Computed values

KMgP (P4/nmm) | DFT (PBE) | D_calc: 2.06 g/cc | cohesive energy of the solid: 2.62 eV/atom
Cs2Hg5Cl12 (C2/m) | r2SCAN+rVV10 | D_calc: 5.09 g/cc | energy above the lowest-energy combination of other phases: 9 meV/atom | cohesive energy of the solid: 2.29 eV/atom